| crystal | case | functional | remark | rhodium 3d5/2 electron binding energy below the Fermi level after calibration against a single experimental peak [eV] | binding energy offset of the rhodium 3d5/2 photoemission peak from the substrate's own peak [eV] |
|---|---|---|---|---|---|
| clean Rh(111) | surface Rh atom (bonded to H and 9 Rh; level with the adsorbate-free surface's top heavy atom; one of 4 alike) beside reacted H2 (split into 2 × H (on Rh)), coverage 1.01 per nm² | PBEsol ΔSCF on r2SCAN+rVV10 geometries | other products may be lower | 306.76 | -0.45 |